{"formula": "α-cristobalite SiO2(101) with 4.9 single silanols per nm²", "case": "band of the rock of CH3 bonded to Si (the highest in wavenumber of 3 such; 3 modes per cell) at the reacting site before the step O-SiMe3* + InMe3 → O-InMe2* + SiMe4 (earlier: SiMe3(NMe2) binds at O-H and loses NMe2 as HNMe2), 1.6 nm² cell", "xc": "PBEsol", "remark": "not checked against measurements", "infrared intensity (per cell, field normal to the surface) [km/mol]": 48}